Simulation summary

crystal	space group	system	method	result
Ca2CoPt3Si4	P-4m2	neutral Co-on-Pt antisite (5-fold site), 30-atom cell	PBEsol	density of states within about 0.4 eV of the Fermi energy 0.514 states/eV per atom; spin polarization P close to the Fermi level 4.57 %; highest spin moment of any atom 0.428 Bohr magnetons
Al1 Ga1 Sc1 Zn1	Pmmm, #47	-	r²SCAN+SOC	density of states within about 0.4 eV of the Fermi energy 0.293 states/eV per atom
Ir2 Pd1 Zr1	P4/mmm, #123	W replacing Zr, sublattice concentration 1/8	optB88-vdW	density of states within about 0.4 eV of the Fermi energy 0.674 states/eV per atom
B2 PdAl	-	-	WC	density of states within about 0.4 eV of the Fermi energy 0.315 states/eV per atom
Al9 Ti1 W2	Fmmm, #69	-	r²SCAN+SOC	density of states within about 0.4 eV of the Fermi energy 0.342 states/eV per atom
Al5 In1 P4 Sb2	P3m1, #156	neutral vacancy on the Al sublattice (site 1 of 5), simulation box of 48 atoms	HISS	density of states within about 0.4 eV of the Fermi energy 0.161 states/eV per atom
Bi3 Sb1 Sc4	P2/c, #13	-	PBEsol	density of states within about 0.4 eV of the Fermi energy 0.222 states/eV per atom; Voigt–Reuss–Hill shear modulus 33.63 GPa; E_VRH 86.32 GPa; ν_H 0.283
Nb1 W4 Zr1	F-43m, #216	neutral vacancy on the Zr sublattice, simulation box of 24 atoms	MS-PBEl	density of states within about 0.4 eV of the Fermi energy 0.562 states/eV per atom
Ge1 Si7 Ti3 V1	P2, #3	neutral vacancy on the Ti sublattice (next to 2 Ge, 8 Si and 4 Ti), simulation box of 36 atoms	r²SCAN+SOC	density of states within about 0.4 eV of the Fermi energy 0.392 states/eV per atom
La1 Mg2 Pd1	Cmcm, #63	-	optB88-vdW	density of states within about 0.4 eV of the Fermi energy 0.564 states/eV per atom
Pt9 Sn1 Zr2	P4/mmm, #123	neutral Sn-on-Pt antisite (site 2 of 4), simulation box of 24 atoms	GAM	density of states within about 0.4 eV of the Fermi energy 0.526 states/eV per atom
La3 Ru2 Zn9	C2/m, #12	Y replacing La (17-fold site), sublattice concentration 1/6	PBEsol	density of states within about 0.4 eV of the Fermi energy 0.628 states/eV per atom